## MnFeNiGa in F-43m, cubic
DFT (PBEsol) results
DOS within ~0.2 eV of EF: 0.624 states/eV per atom
Fermi velocity averaged over the Fermi surface: 1.602 10⁵ m/s
electron spin polarization in an energy window around EF: 83.79 %
largest atomic spin magnetic moment: 2.722 Bohr magnetons

## LaNiSi in Fdd2, orthorhombic
SCAN+rVV10 results
DOS within ~0.4 eV of EF: 0.718 states/eV per atom

## GaAlAs2 in Pmm2
r2SCAN-L results
ΔEf: -0.51 eV per atom

## HfTiN2S in I4mm, tetragonal
SevenNet-0 (machine-learned potential) results
volume: 18.6 Å³/atom

## BaZn2Si in R-3m, on the lattice of BaCu2Si
r2SCAN meta-GGA results
intrinsic resistivity at 300 K: 35.2 μΩ·cm

## LaIrPt in P-6m2, hexagonal
GAM results
remark: without LO-TO splitting
highest optical phonon frequency at Γ: 180 cm⁻¹

## Cs5RbCl2Br4 in C2/m, monoclinic
MACE-MPA-0 (machine-learned potential) results
ΔEf: -1.96 eV per atom

## Al3As2Sb in I-4m2, tetragonal
DFT (PBEsol) results
elastic stiffness constant C13: 49.15 GPa
elastic stiffness constant C33: 95.06 GPa
elastic stiffness constant C44: 44.62 GPa
isotropic Poisson ratio (VRH): 0.272
calculated Vickers hardness (empirical relation): 5.277 GPa
aggregate compressional wave velocity VP: 5.341 km/s

## IrNi in P4/mmm
HISS results
DOS within ~0.2 eV of EF: 0.659 states/eV per atom
Fermi velocity averaged over the Fermi surface: 5.871 10⁵ m/s

## ZrSi3CGe3 in R3m
r2SCAN meta-GGA results
crystallographic density Dx: 4.232 g/cm^3
mean nearest-neighbour distance: 2.238 Å
lattice constant a: 3.838 Å
unit cell dimension c: 37.41 Å
mean bond length between the Zr site and its 3 nearest neighbours: 2.257 Å

## Y6BiO12 in R-3, rhombohedral, ε_biax = -4.5% in the (11-20) plane, all other strains zero
DFT (PBEsol) results
lowest optical-branch frequency at the BZ center (negative for an imaginary mode): 132.0 cm⁻¹

## face-centered cubic Pd
MS2 results
DOS within ~0.2 eV of EF: 2.087 states/eV per atom
Fermi velocity averaged over the Fermi surface: 2.997 10⁵ m/s

## ordered In0.2Ga0.8As0.2P0.8 in R3m, rhombohedral
r2SCAN meta-GGA results
volume: 21.8 Å³/atom

## PdSnSe2 in R-3m, rhombohedral
PET-OMAD-S (machine-learned potential) results
lowest optical-branch frequency at the BZ center (negative for an imaginary mode): 92.69 cm⁻¹

## V3Cu5 in Amm2, orthorhombic
DFT (PBEsol) results
remark: doubtful
computed bandgap: 0.00 eV

## Ti3MoCN3 in R3m, rhombohedral
DFT (PBEsol) results
DOS within ~0.2 eV of EF: 0.414 states/eV per atom
Hill-averaged shear modulus GH: 190.8 GPa
E_Hill: 473.9 GPa
elastic stiffness constant C11: 557.1 GPa
elastic stiffness constant C12: 168.3 GPa
elastic stiffness constant C13: 194.5 GPa